At the LAK on r²SCAN geometries level, an O atom (bonded to 2 In and 2 Zn; 3.12 Å from the defect) at interstitial H (charge -1; as a hydroxyl; nearest metals In at 2.5 Å, Zn at 2.6 Å, In at 2.8 Å, Zn at 2.8 Å and Zn at 2.8 Å) in reduced-density amorphous InGaZnO4 (ρ = 4.75 g cm⁻³) (remark: such values missed their lab check; a learned potential made the glass; metals trap two of the electrons, and in HSE06 such forms are almost never as stable as charge +1; includes a lasting rearrangement of the glass) shows a nuclear quadrupole coupling constant C_Q of ¹⁷O of 2.46 MHz.